HfWMo2Te8 (No. 5) was studied in SCAN (remark: doubtful: it includes the strain energy of another functional's geometry), where its WMoTe4–HfMoTe4 mixing energy (Cmm2 endmembers as reference) equals 25.21 meV/atom.